Calculated properties

evGW0@r²SCAN run on NaHgSbTe4 (I-4) finished: calculated smallest direct gap = 1.850 eV
r²SCAN run on Cs5AuI4 (I4/mmm) finished: hole mass (harmonic mean over directions) = 1.513 m_e